{"compound": "orthorhombic Fe2PtNi9 intermetallic", "space_group": "Cmmm, orthorhombic", "system": "under uniaxial strain of +1.6% in the [100] direction", "method": "GGA-PBEsol", "magnetic moment [Bohr magnetons per atom]": 0.95}
{"compound": "monoclinic CdMnSSe", "space_group": "Cm, monoclinic", "system": "applied [010]–[001] shear of +3.6%", "method": "r²SCAN", "magnetic moment [Bohr magnetons per atom]": 0.00}